Simulation summary

cubic CaO(100) covered by cubic BaTe(100) by r2SCAN+rVV10 => ideal work of separation (W_sep) 0.485 J/m², shortest interfacial contact distance 2.94 Å, dipole potential step across the interface 0.874 eV
La₂AlSb₄ (space group No. 115) by r2SCAN+rVV10 => first-step mass gain due to Mg uptake 2.0 %
orthorhombic RuAs₂(001) covered by hexagonal AgCoO₂(101̄0) by r2SCAN+rVV10 => ideal work of separation (W_sep) 1.26 J/m², shortest interfacial contact distance 1.98 Å, dipole potential step across the interface 0.0313 eV
monoclinic Pt₃Si(111̄) covered by hexagonal AuSn(0001) by r2SCAN+rVV10 => ideal work of separation (W_sep) 2.41 J/m², shortest interfacial contact distance 2.53 Å, contact potential across the interface -0.821 eV
Ibam Ba2ZnAs2(110) on C2/m As2Te3(001) by r2SCAN+rVV10 => ideal work of separation (W_sep) 0.697 J/m², shortest interfacial contact distance 2.35 Å, dipole potential step across the interface -1.96 eV
α-SrBr₂(001) covered by tetragonal Ga₂AsP(100) [zincblende (110)] by r2SCAN+rVV10 => ideal work of separation (W_sep) 0.388 J/m², shortest interfacial contact distance 2.46 Å, dipole potential step across the interface 0.0286 eV
orthorhombic Sr₃Sn₂O₇(100) covered by fcc Pt(100) by r2SCAN+rVV10 (remark: this method failed a lab check: work of separation) => ideal work of separation (W_sep) 1.30 J/m²
tetragonal SnO₂(100) covered by orthorhombic CaSc₂O₄(001) by r2SCAN+rVV10 => ideal work of separation (W_sep) 1.72 J/m², shortest interfacial contact distance 2.03 Å, dipole potential step across the interface -1.25 eV
1L-WSSe (S side down) supported on NbC(100) by r2SCAN+rVV10 => energy per unit area to separate the interface into unrelaxed slabs 0.665 J/m², vertical distance between the monolayer and the surface 2.98 Å, work function Φ of the contact 3.74 eV, vacuum level shift on adding the 2D layer -0.191 eV
β-BaB₂O₄(112̄0) covered by hexagonal C(0001) by r2SCAN+rVV10 => shortest interfacial contact distance 2.79 Å, dipole potential step across the interface -0.111 eV
monoclinic Al₂Ge₂O₇(111̄) covered by fcc Al(111), fit 2 by r2SCAN+rVV10 => shortest interfacial contact distance 1.88 Å, dipole potential step across the interface 0.100 eV
Fm-3m Pt(111) on I41/amd In2S3(001), fit 2 by r2SCAN+rVV10 with HSE06 band edges (remark: this method failed a lab check: a barrier's change between two metals on one substrate) => Schottky barrier to the conduction band 0.0785 eV, Schottky barrier to the valence band 1.85 eV